Calculated properties

At the HLE17 level, rhombohedral As2S2Se in R3m, rhombohedral (remark: doubtful) shows a directionally averaged hole effective mass (harmonic mean) of 0.607 m_e. According to PBEsol, tetragonal Ba2Zr2N5 in P4/mmm, tetragonal has a single-crystal elastic constant C33 of 138.9 GPa, a single-crystal elastic constant C44 of 53.05 GPa, a ν_VRH of 0.343, a polycrystalline longitudinal sound velocity of 5.344 km/s, a transverse acoustic velocity vT in polycrystalline form of 2.612 km/s and a Debye temperature derived from elastic moduli of 338.7 K. According to GW (G₀W₀@PBE), orthorhombic BaPbHf2O6 in Pmm2, orthorhombic (shear strain of +6.75% between the [001] and [010] directions) has a calculated band gap of 4.41 eV. According to HSE06, trigonal CsCaSbCl6 in P312, trigonal has a calculated band gap of 4.44 eV.